At the PET-OMAD-S (machine-learned potential) level, orthorhombic W2MoO9 [Cmmm] (-2.25% axial strain along [010] at fixed cross-section) shows an energy difference ΔE with respect to the unstrained lattice of 8.851 meV/atom and a σ_uniaxial (tensile > 0) of -8.469 GPa.
According to MACE-MPA-0 (machine-learned potential), monoclinic Ti2IrPdSi4 [Pm] (+1.5% (001) biaxial strain) has an energy difference ΔE with respect to the unstrained lattice of 3.173 meV/atom and an average in-plane normal stress (+ tensile, − compressive) of 2.378 GPa.
According to Tersoff (force field), orthorhombic tridymite (SiO2) [C2221] (+2% axial strain along [010] at fixed cross-section) has an energy difference ΔE with respect to the unstrained lattice of 2.639 meV/atom and a σ_uniaxial (tensile > 0) of 2.646 GPa.
According to r2SCAN+D3(BJ), C [Fd-3m] (+0.5% biaxial strain in the (111) plane) has an energy difference ΔE with respect to the unstrained lattice of 0.956 meV/atom and an average in-plane normal stress (+ tensile, − compressive) of 6.368 GPa.
According to LDA, rhombohedral In3GaSbP3 [R3m] (-1.5% (0001) biaxial strain) has an energy difference ΔE with respect to the unstrained lattice of 4.860 meV/atom and an average in-plane normal stress (+ tensile, − compressive) of -2.023 GPa.
At the PET-OMat-S (machine-learned potential) level, monoclinic Zr4Mo5Fe3 [C2/m] (-1% [010] uniaxial strain) shows an energy difference ΔE with respect to the unstrained lattice of 0.752 meV/atom and a σ_uniaxial (tensile > 0) of -1.427 GPa.
According to PET-OMAD-S+D3(BJ) (machine-learned potential), monoclinic MgZnW2O8 [P2] (+2.4% axial strain along [001] at fixed cross-section) has an energy difference ΔE with respect to the unstrained lattice of 5.299 meV/atom and a σ_uniaxial (tensile > 0) of 6.392 GPa.
At the SevenNet-l3i5 (machine-learned potential) level, hexagonal SmCo2Al3 [P6/mmm] ((0001) biaxial strain, ε∥ = +1.5%, ε⊥ = 0) shows an energy difference ΔE with respect to the unstrained lattice of 5.207 meV/atom and an average in-plane normal stress (+ tensile, − compressive) of 3.325 GPa.
At the PET-MAD-S 1.6 (machine-learned potential) level, Cs3KAg2Sb2 [Pm] (+3% biaxial strain in the (001) plane) shows an energy difference ΔE with respect to the unstrained lattice of 1.134 meV/atom and an average in-plane normal stress (+ tensile, − compressive) of 0.008 GPa.
According to MACE-MPA-0+D3(BJ) (machine-learned potential), orthorhombic SiSn [Imm2] (+1.2% (001) biaxial strain) has an energy difference ΔE with respect to the unstrained lattice of 1.583 meV/atom and an average in-plane normal stress (+ tensile, − compressive) of 0.793 GPa.
According to GFN1-xTB (tight binding), trigonal Mo4S5Se3 [P3m1] (+1.2% (0001) biaxial strain) (remark: doubtful: it relaxed to a cell whose proportions differ from the given one's by over 8%) has an energy difference ΔE with respect to the unstrained lattice of 2.889 meV/atom and an average in-plane normal stress (+ tensile, − compressive) of 2.020 GPa.
At the CHGNet 0.3.0 (machine-learned potential) level, monoclinic GeSi3O8 [P2/m] (-1% (010) biaxial strain) shows an energy difference ΔE with respect to the unstrained lattice of 2.035 meV/atom and an average in-plane normal stress (+ tensile, − compressive) of -3.914 GPa.
At the rVV10 level, h-BN [P63/mmc] (-1.5% [1-100] uniaxial strain) shows an energy difference ΔE with respect to the unstrained lattice of 5.400 meV/atom and a σ_uniaxial (tensile > 0) of -12.60 GPa.
According to PBEsol, orthorhombic IrNiGeSi [Pmc21] (+2.4% [001] uniaxial strain) (remark: doubtful) has an energy difference ΔE with respect to the unstrained lattice of 4.708 meV/atom.
At the PBEsol level, In5N2As3 [C2] (-1.5% biaxial strain in the (001) plane) shows an energy difference ΔE with respect to the unstrained lattice of 3.707 meV/atom and an average in-plane normal stress (+ tensile, − compressive) of -1.794 GPa.
At the revPBE level, hexagonal K10N3I [P-6m2] (+3.6% [0001] uniaxial strain) shows an energy difference ΔE with respect to the unstrained lattice of 2.983 meV/atom and a σ_uniaxial (tensile > 0) of 0.688 GPa.